{"compound": "TiIrSi2", "space_group": "P21/m", "system": "uniaxial strain ∥ [001]: +2.25%", "method": "PBEsol", "longest Ti bond length in the first coordination shell [angstrom]": 2.658, "mean transverse strain ε_trans [%]": -0.761}
{"compound": "TiGeO4", "space_group": "Cmmm", "system": "(100) in-plane biaxial strain of -2%", "method": "PBE", "longest Ti bond length in the first coordination shell [angstrom]": 1.969, "strain component in the direction normal to (100) [%]": 0.795}